Simulation summary

rev-vdW-DF2 run on CH adsorbed on the Si-terminated Mo₃Si(110) surface finished: nearest surface Si distance from adsorbate C = 1.91 Å, nearest surface Mo distance from adsorbate C = 2.11 Å, r(C–H) within the adsorbate = 1.10 Å
rev-vdW-DF2 with HSE06 band edges run on rhombohedral Sb2Te3 (space group R-3m), interstitial C, with the pure elements as reservoirs (remark: an unsure finite-size correction; a lower state may be missing; not checked against measurements) finished: midgap formation energy = 3.24 eV, defect charge state q (E_F at midgap) = -2 e
HSE06//r2SCAN+rVV10 run on hydroxylated anatase TiO₂ (001) (4.7 terminal OH nm⁻²) loaded with 4.7 HF nm⁻², removal of one surface atom as H2O(g), surface unit cell of 1.28 nm² (remark: not checked against measurements; a rebuilt layer, which a real surface needn't reach; an upper bound) finished: energy cost of removal at the easiest site found, with any ligands abstracted from the surface = 0.78 eV
DFT-HSE06 run on oxygen vacancy near the a-SiO₂/a-InGaZnO₄ interface, 1.6 Å into the amorphous SiO2 from interface 1, total charge +2, reaction: H in the O vacancy + H on a nearby anion → the vacancy + H2 (remark: one path at one site in one model; an end point may not be fully relaxed; may include a change elsewhere in the stack; more than one step, with one saddle converged; not checked against measurements) finished: E_TS − E_FS = 0.20 eV
r2SCAN+rVV10 run on rutile cell of 8 TiO₂ formula units in which silicon replaces 2 of the titanium atoms, one SQS realization, zero-stress geometry, s.g. Cm (remark: not checked against measurements) finished: ECoN(Si) = 5.5, maximum displacement of silicon atoms from their ideal sites = 0.29 Å, maximum displacement of oxygen atoms from their ideal sites = 0.20 Å
DFT-r2SCAN run on Ru (space group P6₃/mmc), freestanding [21̄1̄0]-oriented nanowire, 0.8 nm in diameter,, periodic cell containing 10 atoms (remark: magnetic here, unlike the bulk, perhaps spuriously; functionals differ widely on its moments) finished: largest atomic moment, m_max = 0.55 Bohr magnetons, min. on-site moment μ_min (negative if antiparallel to μ_max) = -0.09 Bohr magnetons, net magnetic moment per 10-atom cell (sum of atomic moments) = 1.34 Bohr magnetons
HSE06 on r2SCAN geometries run on non-crystalline In–Ga–Zn oxide with [In]:[Ga]:[Zn] = 10:1:1, O atom (bonded to 3 In and 1 Zn; to 2 In and 1 Zn without the defect; 3.29 Å from the defect) at an O vacancy holding one H (charge +1; as H on metal; the missing O was bonded to 3 In and 1 Zn; nearest metals In at 2.1 Å, In at 2.2 Å, Zn at 2.4 Å, In at 2.8 Å and In at 3.4 Å) (remark: such values missed their lab check; a learned potential made the glass) finished: ¹⁷O quadrupole coupling C_Q (eQV_zz/h) = 3.33 MHz
ωB97M-V//PBE0-D3(BJ) run on gas-phase reaction Si2Cl6 + H2O → SiCl3(OH) + SiHCl3 (remark: not checked against measurements) finished: ΔH_298K for the reaction = -113.7 kJ/mol, Gibbs free energy of reaction at 298 K and 1 bar = -123 kJ/mol, Gibbs free energy of reaction at 500 K and 1 bar = -132 kJ/mol, Gibbs free energy of reaction at 700 K and 1 bar = -142 kJ/mol
DFT-HSE06 run on c-Si, substitutional Au atom complexed with a substitutional Al atom, charge +1, spin 1/2, about Cs symmetry, nucleus: Si with 3 Si at 2.34 to 2.36 Å and 1 Al at 2.42 Å, 6.13 Å from the atom with the most spin (remark: the isotropic part lacks core polarization) finished: ²⁹Si principal hyperfine coupling constant (smallest in magnitude) = -10.5 MHz, ²⁹Si A-tensor principal component of second-largest magnitude = -10.6 MHz, ²⁹Si A-tensor eigenvalue of greatest magnitude = -27.7 MHz
transition-state theory on rev-vdW-DF2//r2SCAN+rVV10 (no better than guessing on published processes) run on adsorbate-free Ru(0001) against model SiOCH (methylated a-SiO₂, 2.8 Si-bound CH₃ and 1.4 OH per square nanometre), initial uptake of RuO4 after the inhibitor thiophene (100 Pa; a layer with a one-molecule gap in each cell wherever it stays), gas-phase precursor at a pressure of 10 Pa (remark: this method missed its lab check on sticking probabilities; first steps on ideal surfaces, not a film's selectivity; one patch of a glass that a learned potential made; the slab may have a lower form; this approach missed its lab check on selectivity; uptake on Ru(0001) may be too high; uptake on SiOCH may be too low) finished: log10 of the Ru(0001)/SiOCH uptake rate ratio at 150 °C = 13.8, log10 of the Ru(0001)/SiOCH uptake rate ratio at 250 °C = 11.9, log10 of the Ru(0001)/SiOCH uptake rate ratio at 350 °C = 10.6
PBE0-D3(BJ)//ωB97X-D3(BJ) run on polar dissociation of an isolated Be(OH)₂ molecule to Be(OH)⁺ and OH⁻ by electron impact (remark: not checked against measurements) finished: thermodynamic threshold energy at 0 K = 12.44 eV
r2SCAN+rVV10 run on α-cristobalite SiO2(101) with 4.9 single silanols per nm², etch step (*CH2)(*O)2SiF + HCl(g) → (*O)2SiClF + *CH3 (HCl breaking the Si-C back bond; CH2 in place of one of the site's O neighbours), 1.63 nm² cell (remark: not checked against measurements) finished: E_ads before reaction (negative = bound) = -0.48 eV, reaction energy from the separated reactants to the product = 0.17 eV
DFT (LDA) run on polar orthorhombic (Pca21) ZrO2 with Ga on 6.25% of the cation sites and compensating vacancies on 1.56% of the O sites, (111) film at 0% biaxial strain, one quasi-random Zr30Ga2O63 cell (remark: not checked against measurements) finished: unit-cell dimension a = 5.199 Å, b-axis lattice parameter = 5.007 Å, unit-cell edge c = 5.020 Å
rev-vdW-DF2 run on single Cr atom on freestanding 1H-TaS₂ monolayer with an S divacancy formed by removing the top and bottom S atoms of one column, as-landed position, N_sheet = 46 with PBC finished: Φ (atom side) = 5.60 eV
r2SCAN+rVV10 run on HfF₄(100) carrying one additional HfF₄ formula unit, added Hf atom (originally bonded to 6 F) carrying 2 hfac (the surface has 2 F fewer), surface unit cell of 1.52 nm² finished: net Bader charge on the Hf atom = 2.85 e, total Bader charge of the ligands = -1.26 e, Δz(Hf), outward positive = 0.34 Å, shortest surface bond of the Hf atom = 2.01 Å, number of surface bonds retained by the Hf atom = 3
r2SCAN on HSE06 geometries run on cubic diamond (C), substitutional As atom, charge 0, spin 1/2, about C3v symmetry, nucleus: C with 4 C at 1.54 to 1.56 Å, 2.93 Å from the atom with the most spin, mean of 3 alike (remark: the cell is far too small for this state; in a test radical the isotropic part was over 25% off the all-electron value) finished: A_iso(¹³C) = 24.2 MHz, dipolar ¹³C hyperfine coupling constant T (A∥ = a_iso + 2T) = 0.15 MHz